First-principles data

We ran r2SCAN+rVV10 on a vacuum-separated Hf$_{0.5}$Zr$_{0.5}$O$_2$ (001) slab containing 4 cation planes and constructed from the tetragonal structure (space group P42/nmc) (3.6 x 3.6 x 5.2 Å reference cell for hkl, interleaved Hf and Zr planes, top and bottom surfaces each with 2 H$_2$O adsorbed per 26 Å² cell) (remark: not checked against measurements; it may have no barrier to the lower form; only metastable) and found that its ΔE above the lowest-energy configuration found for the same film is 92 meV per cation.